{"compound": "amorphous indium-zinc oxide (1:2 In:Zn)", "system": "Zn atom (with a share of the trapped electrons; neighbours O at 1.92 and 1.98 Å; nearest metal Zn at 2.40 Å; 2.07 Å from the defect) at an O vacancy holding one H (charge -1; as H on metal; the missing O was bonded to 1 In and 3 Zn; nearest metals Zn at 1.9 Å, Zn at 2.1 Å, In at 2.3 Å, Zn at 2.4 Å and Zn at 2.8 Å)", "method": "HSE06 ΔSCF on r2SCAN geometries", "remark": "not checked against measurements; a learned potential made the glass; it may ionize in a larger cell; metals trap two of the electrons, and in HSE06 such forms are almost never as stable as charge +1; without the cell's charged background, about 0.2 eV higher per unit of positive charge", "core-level Zn 2p binding-energy shift (relative to its element's mean in the defect-free film) [eV]": -0.14}